Simulation summary

Formula & System & Method & Remark & Shortest lattice constant [Å] & Middle lattice constant [Å] & Longest lattice constant [Å] & Volume per formula unit [Å³] & Largest displacement from an ideal site [Å] \\
\hline
16-formula-unit cell of α-PbO2-phase TiO2 containing 1 Lu and 1 Ta in place of Ti atoms & most stable of the configurations tested, unstressed, P1 space group & r2SCAN+rVV10 & not checked against measurements; the α-PbO2-type cell's phonons weren't tested & 4.583 & 4.927 & 5.526 & 31.19 & 0.27 \\